Calculated properties

Hf$_{0.5}$Zr$_{0.5}$O$_2$ + 3.12 at.% Sr (cation basis), orthorhombic Pbca, antipolar, with 1.56% of O sites empty to balance the dopant charge, clamped to the polar phase's (001) plane at -1% biaxial strain, in its own lowest orientation, one quasi-random Zr16Hf15SrO63 cell by HSE06 on r2SCAN+rVV10 geometries (remark: not checked against measurements) => calculated band gap (counting any defect levels) 5.61 eV
polar Pca2₁ phase of HfO$_2$ with 6.25 cat.% Ba and compensating vacancies on 3.12% of O sites, clamped to the polar phase's (001) plane at -2% biaxial strain, in its own lowest orientation, one quasi-random Hf30Ba2O62 cell by HSE06 on r2SCAN+rVV10 geometries (remark: not checked against measurements) => calculated band gap (counting any defect levels) 5.50 eV
tetragonal (P42/nmc) HfO2 with Si on 3.12% of the cation sites and Ce on 3.12% of the cation sites, stress-free, one quasi-random Hf30SiCeO64 cell by hybrid DFT (HSE06) (remark: not checked against measurements; the tetragonal cell is distorted, and is tetragonal only on average) => calculated band gap (counting any defect levels) 4.18 eV
tetragonal (P42/nmc) ZrO2 with Al on 12.5% of the cation sites and compensating vacancies on 3.12% of the O sites, clamped to the polar phase's (111) plane at 0% biaxial strain, in its own lowest orientation, one quasi-random Zr28Al4O62 cell by DFT (r2SCAN) (remark: not checked against measurements; the tetragonal cell is distorted, and is tetragonal only on average) => calculated band gap (counting any defect levels) 4.32 eV
(Li, Ta)-codoped GaN in the rocksalt structure (4.17% and 4.17% of cation sites, respectively), stress-free, one quasi-random Ga44Li2Ta2N48 cell by HSE06 on r2SCAN+rVV10 geometries (remark: this method missed its lab check) => calculated band gap (counting any defect levels) 2.07 eV
Si/Ce co-substituted ZrO$_2$ (monoclinic, P21/c) with cation fractions of 3.12% and 3.12%, respectively, stress-free, one quasi-random Zr30SiCeO64 cell by DFT (PBEsol) (remark: not checked against measurements) => calculated band gap (counting any defect levels) 2.22 eV
polar orthorhombic (Pca21) HfO2 with Sr on 6.25% of the cation sites and Ta on 12.5% of the cation sites, stress-free, one quasi-random Hf26Ta4Sr2O64 cell, lowest unconstrained path found for polarization reversal in 32 formula units by HSE06 on r2SCAN+rVV10 geometries (remark: the saddle is unconfirmed) => calculated band gap (at the transition state) 5.21 eV
bilayer of ZrSSe (S-Zr-Se from the bottom) in AbC BcA stacking, sites lettered from the bottom, anions in capitals by HSE06 on r2SCAN+rVV10 geometries (remark: not checked against measurements) => calculated band gap 1.30 eV